First-principles data

amorphous HfO2 surface with 6.7 F atoms per nm², MoCl5 adsorbed on a full inhibitor layer of butanethiol (bound by BuSH + F* → C4H9S* + HF; 4.2 per nm²), less one molecule per cell,, surface cell area 1.19 nm² by transition-state theory on rev-vdW-DF2//r2SCAN+rVV10 (remark: not checked against measurements; one patch of a glass that a learned potential made; the slab has a lower form; with estimated vibrations) => Arrhenius E_des for intact molecular desorption at 400 °C 0.81 eV, log10 of the rate constant for non-dissociative desorption in s⁻¹ at 250 °C 10.7, log10 of the rate constant for non-dissociative desorption in s⁻¹ at 400 °C 12.5
amorphous Ta2O5 with 4.7 OH per nm², carrying the product of O-H* + Ru(cymene)(chd) → O-Ru(cymene)(chd·H)*, reaction Ru(cymene)(chd·H)* + H2 → RuH(cymene)(chd·H)* + H* (with that H on an atom that held the fragment), 1.27 nm² cell, gas at 10 Pa by transition-state theory on r2SCAN+rVV10 (remark: not checked against measurements; a lower path may exist; one patch of a glass that a learned potential made; the slab has a lower form; with estimated vibrations) => log10 of the frequency factor for reaction of the adsorbed molecule in s⁻¹ at 250 °C 11.7, log10[k(250 °C)/s⁻¹] for the adsorbed precursor state reacting 1.4